Simulation summary

Crystal, System, Functional, Remark, Lowest-energy charge state with the Fermi level at the GaN valence band edge [e], "Favored charge state under n-type-limit conditions, EF = EC of GaN [e]"
complex of one nitrogen vacancy and 2 hydrogen atoms near the interface of Si3N4 on the polar surfaces of GaN, "6.0 Å deep in GaN, interface 2, N-face (000-1) GaN/Si3N4", r2SCAN meta-GGA, one site in one model; shallow levels aren't counted; its depth differs with its charge, 3, 1
Ge on Ga's site with added H near the interface of Al2O3 on GaN(0001), "3.5 Å into the GaN from interface 1, the Ga face, (0001), of GaN against Al2O3", HISS, one site in one model; shallow levels aren't counted; the passivant doesn't stay bonded at the defect; its depth differs with its charge, 2, 0.00